Computed values

r2SCAN run on TiZr2Si2 in #127, Sc_Ti, 1 out of 6 finished: density of electronic states g(E) within roughly 0.4 eV on either side of the Fermi level = 0.803 states/eV per atom
GAM run on Fe2Co3Ge in P-3m1, neutral Co vacancy (next to 5 Fe and 3 Ge), 36-atom cell (remark: doubtful) finished: density of electronic states g(E) within roughly 0.4 eV on either side of the Fermi level = 0.483 states/eV per atom, near-EF spin polarization = -38.68 %